With r2SCAN meta-GGA, we obtain for the Cs-Au-Sn compound Cs5AuSn4 [R-3] (spin-paired calculation) a calculated electronic band gap of 0.9 eV.